crystal, system, theory, remark, ε(+1/0) above EV of bixbyite In2O3 [eV]
Fe_In-H complex near the amorphous Al2O3/bixbyite In2O3(001) interface, 3.7 Å into the bixbyite In2O3 from interface 1, HISS, one site in one model; the same calculation in HSE06 missed its lab check, 2.93